gas-phase dissociation SbCl2(OSiMe3) → SbCl(OSiMe3) + Cl
functional: PBE0-D3(BJ)//ωB97X-D3(BJ)
remark: not checked against measurements
bond strength (BDE, 0 K): 3.53 eV

gas-phase dissociation Fe(acac)3 → Fe(acac)2 + acac, acac: acetylacetonato
functional: r2SCAN-D4//ωB97X-D3(BJ)
remark: not checked against measurements
bond strength (BDE, 0 K): 2.46 eV

the gas-phase dissociation W(CO)5(py) → W(CO)5 + pyridine, py: pyridine
functional: PBE0-D3(BJ)//ωB97X-D3(BJ)
remark: not checked against measurements
bond strength (BDE, 0 K): 1.66 eV

gas-phase dissociation Y(OH)(OiPr)2 → Y(OH)(OiPr) + OiPr
functional: r2SCAN-D4//ωB97X-D3(BJ)
remark: not checked against measurements
bond strength (BDE, 0 K): 4.60 eV

gas-phase dissociation AsMe2(OtBu) → AsMe2 + OtBu
functional: r2SCAN-D4//ωB97X-D3(BJ)
remark: not checked against measurements
bond strength (BDE, 0 K): 2.91 eV

gas-phase dissociation NiH(dmamp) → NiH + dmamp, dmamp: 1-dimethylamino-2-methyl-2-propoxo
functional: PBE0-D3(BJ)//ωB97X-D3(BJ)
remark: not checked against measurements
bond strength (BDE, 0 K): 3.53 eV

gas-phase dissociation Pt(CO)2(py) → Pt(CO)(py) + CO, py: pyridine
functional: PBE0-D3(BJ)//ωB97X-D3(BJ)
remark: not checked against measurements
bond strength (BDE, 0 K): 0.78 eV

the gas-phase dissociation MnCp(CO)2(NCMe) → Mn(CO)2(NCMe) + Cp, NCMe: acetonitrile
functional: ωB97M-V//ωB97X-D3(BJ)
remark: not checked against measurements; the double hybrid and the other functionals disagree; spin-contaminated
bond strength (BDE, 0 K): 3.78 eV

gas-phase dissociation Y(OEt)3 → Y(OEt)2 + OEt
functional: r2SCAN-D4//ωB97X-D3(BJ)
remark: not checked against measurements; a structure keeps a stray imaginary mode
bond strength (BDE, 0 K): 4.45 eV

the gas-phase dissociation S(NHMe)(NEtMe) → S(NEtMe) + NHMe
functional: ωB97M-V//ωB97X-D3(BJ)
remark: not checked against measurements
bond strength (BDE, 0 K): 2.26 eV

gas-phase dissociation Sc(NH2)(NEtMe)2 → Sc(NEtMe)2 + NH2
functional: B2GP-PLYP-D3(BJ)//ωB97X-D3(BJ)
remark: not checked against measurements
bond strength (BDE, 0 K): 4.33 eV

gas-phase dissociation GeMe3(OMe) → GeMe2(OMe) + CH3
functional: CCSD(T)//ωB97X-D3(BJ)
remark: not checked against measurements
bond strength (BDE, 0 K): 3.46 eV

gas-phase dissociation MgCp(CF3) → Mg(CF3) + Cp
functional: PBE0-D3(BJ)//ωB97X-D3(BJ)
remark: not checked against measurements
bond strength (BDE, 0 K): 3.50 eV

gas-phase dissociation ZnMe(SiCl3) → Zn(SiCl3) + CH3
functional: CCSD(T)//ωB97X-D3(BJ)
remark: not checked against measurements
bond strength (BDE, 0 K): 3.12 eV

gas-phase dissociation TiCl3(hmds) → TiCl2(hmds) + Cl, hmds: bis(trimethylsilyl)amido
functional: ωB97M-V//ωB97X-D3(BJ)
remark: not checked against measurements
bond strength (BDE, 0 K): 3.75 eV

gas-phase dissociation Co(NH2)(iPr-amd) → Co(NH2) + iPr-amd, iPr-amd: N,N'-diisopropylacetamidinato
functional: r2SCAN-D4//ωB97X-D3(BJ)
remark: not checked against measurements
bond strength (BDE, 0 K): 3.88 eV